Calculated properties

- Ba3InRh2O9 (space group P6_3/mmc, #194): r²SCAN average Bader volume of Ba 22.4 Å^3, average Bader volume of In 10.6 Å^3, average Bader volume of Rh 10.1 Å^3, average Bader volume of O 12.6 Å^3
- Cu2Fe3Nb(PO4)6 (space group P1): r2SCAN+U average Bader volume of Cu 10.6 Å^3, average Bader volume of Fe 7.5 Å^3, average Bader volume of Nb 9.0 Å^3, average Bader volume of P 2.8 Å^3, average Bader volume of O 15.2 Å^3
- Y6Sn2BiTe3 (space group C2/m, #12): r2SCAN+rVV10 average Bader volume of Y 17.3 Å^3, average Bader volume of Sn 42.5 Å^3, average Bader volume of Bi 43.2 Å^3, average Bader volume of Te 42.4 Å^3
- Rb2PaNp2Se6 (space group C2/m, #12): r2SCAN+rVV10 average Bader volume of Rb 29.6 Å^3, average Bader volume of Pa 21.6 Å^3, average Bader volume of Np 22.3 Å^3, average Bader volume of Se 39.2 Å^3
- Ti2VSb (space group Ama2, #40): r²SCAN average Bader volume of Ti 12.8 Å^3, average Bader volume of V 15.2 Å^3, average Bader volume of Sb 26.9 Å^3
- CaMn2Si2 (space group I4/mmm, #139): r²SCAN average Bader volume of Ca 13.3 Å^3, average Bader volume of Mn 14.6 Å^3, average Bader volume of Si 22.7 Å^3
- MnPF (space group P-1, #2): r²SCAN average Bader volume of Mn 11.4 Å^3, average Bader volume of P 22.5 Å^3, average Bader volume of F 13.9 Å^3
- magnesium nitrate (space group P-3m1, #164): r2SCAN+rVV10 average Bader volume of Mg 4.6 Å^3, average Bader volume of N 5.9 Å^3, average Bader volume of O 15.0 Å^3
- MgV8(PO4)12 (space group P1): r2SCAN+U average Bader volume of Mg 4.9 Å^3, average Bader volume of V 6.6 Å^3, average Bader volume of P 2.8 Å^3, average Bader volume of O 15.3 Å^3
- Y10Si3Se7 (space group C2/m, #12): r²SCAN average Bader volume of Y 16.1 Å^3, average Bader volume of Si 34.5 Å^3, average Bader volume of Se 32.0 Å^3
- K3AlSe3 (space group P21/c): r2SCAN+rVV10 average Bader volume of K 22.7 Å^3, average Bader volume of Al 6.1 Å^3, average Bader volume of Se 45.7 Å^3
- NaCeSe2 (space group R-3m, #166): r2SCAN+rVV10 average Bader volume of Na 9.8 Å^3, average Bader volume of Ce 21.2 Å^3, average Bader volume of Se 39.3 Å^3
- C16H22Cl2N2O6PdS2 (space group P-1, #2): r2SCAN+rVV10 average Bader volume of N 12.2 Å^3, average Bader volume of H 5.8 Å^3, average Bader volume of Pd 18.5 Å^3, average Bader volume of C 9.7 Å^3, average Bader volume of O 18.1 Å^3, average Bader volume of S 15.4 Å^3
- KAgHfCl6 (space group P-31c, #163): r2SCAN+rVV10 average Bader volume of K 21.5 Å^3, average Bader volume of Ag 19.9 Å^3, average Bader volume of Hf 11.5 Å^3, average Bader volume of Cl 33.1 Å^3
- Na2Ti6O13 (space group C2/m): r²SCAN average Bader volume of Na 10.0 Å^3, average Bader volume of Ti 7.0 Å^3, average Bader volume of O 14.7 Å^3
- YMn4B4 (space group P2/c, #13): r²SCAN average Bader volume of Y 14.5 Å^3, average Bader volume of Mn 10.5 Å^3, average Bader volume of B 10.6 Å^3